Simulation summary

formula	symmetry	case	theory	remark	substitution energy [eV]
YGe2SbTe5	P3m1	Pb at the Sb position (Pb_Sb), 1 in 4	DFT-LDA	doubtful: it includes the strain energy of another functional's geometry	-0.12